| crystal | symmetry | theory | result |
|---|---|---|---|
| Ni4RhZn5 | P4/mmm | DFT (r2SCAN) | resistivity times mean free path along worst axis 20.3 ×10⁻¹⁶ Ω m² |
| K₂MnBr₅ | I4mm | hybrid DFT (HSE06) | computed band gap 1.1 eV |